Calculated properties

According to DFT-LDA, MgSc3O in Pmmm has an average DOS within approximately ±0.2 eV of the Fermi level of 0.765 states/eV per atom.
According to DFT-LDA, NbRu5Al4 in P4/mmm has an average DOS within approximately ±0.2 eV of the Fermi level of 0.625 states/eV per atom.
At the r2SCAN meta-GGA level, Sr2GeAl7 in P-4m2 shows an average DOS within approximately ±0.2 eV of the Fermi level of 0.239 states/eV per atom.
According to HSE06 hybrid DFT, Mg2ScCu in F-43m (with the lattice vectors of Mg2ScPd) has an average DOS within approximately ±0.2 eV of the Fermi level of 0.511 states/eV per atom and an average Fermi velocity of 5.023 10⁵ m/s.